With DFT-r2SCAN, we obtain for Pb at the Σ5 (210)[001] symmetric tilt grain boundary in fcc Al (one solute atom per 0.89 nm²) (remark: this method missed its lab check) a segregation energy at the most stable site, relative to a substitutional site in bulk Al (negative = favorable segregation) of -1.27 eV.